With HSE06 (partly with r²SCAN force constants) + T-matrix and Boltzmann transport, we obtain for Li on Si's site in 4H-SiC in P63mc (4H polytype, quasi-cubic (k) Si site, charge -3, no free-carrier scattering, 1e20 defects/cm³) (remark: the same calculation in r2SCAN missed its lab check on dopants that give free carriers; the defect's scattering is probably a little low) an average inverse relaxation time for phonon-defect scattering at 2 THz (force-constant change ΔK only) of 0.15 ns⁻¹, an average inverse relaxation time for phonon-defect scattering at 3 THz (force-constant change ΔK only) of 0.80 ns⁻¹, an average inverse relaxation time for phonon-defect scattering at 4 THz (force-constant change ΔK only) of 2.9 ns⁻¹, an average inverse relaxation time for phonon-defect scattering at 6 THz (force-constant change ΔK only) of 120 ns⁻¹, an average inverse relaxation time for phonon-defect scattering at 8 THz (force-constant change ΔK only) of 110 ns⁻¹ and an average inverse relaxation time for phonon-defect scattering at 12 THz (force-constant change ΔK only) of 130 ns⁻¹.